Calculated properties

NbW2 (P-3m1, trigonal) was studied in GGA-PBEsol, where its density of states within about 0.2 eV of the Fermi level equals 0.441 states/eV per atom and its mean Fermi velocity equals 8.039 10⁵ m/s.
CdSn5Te6 (C2/m, monoclinic) was studied in GGA-PBEsol, where its theoretical band gap equals 0.00 eV.
Within HSE, the Fe_Ga defect (site 7 of 7) in As3Ga7P3Sb (Imm2, orthorhombic) (1 in 14) is found to have a theoretical gap between filled and empty levels of 0.488 eV, a net spin moment of the cell of 5 μB and a largest spin moment on one atom of 3.820 μB.
Within HSE, the (100) facet of CdGeNa2O4 (I-4, tetragonal) (5.1 Å film) is found to have an ionization energy of 5.95 eV.
Within r²SCAN, the (11-20) facet of Co5NiRh2 (R3m, rhombohedral) (6.4 Å film) is found to have a magnetic moment of 1.50 μB per atom.
The Va_Fe⁰ defect (site 1 of 2) in BiFe2NaO6 (R3, rhombohedral) (40-atom cell) was studied in HSE, where its theoretical gap between filled and empty levels equals 0.000 eV, its net spin moment of the cell equals 24 μB and its largest spin moment on one atom equals 3.717 μB.
A film with its surfaces parallel to the (001) planes of GeNbSc (about 7 Å thick (on the ordered crystal's own axes), with La for the outermost Sc) was studied in BLYP, where its density of states within about 0.2 eV of the Fermi level equals 0.993 states/eV per atom.
The (100) surface of Li4OBr2 (I4/mmm) (3.9 Å film) was studied in GGA-PBEsol, where its electron affinity equals 1.85 eV.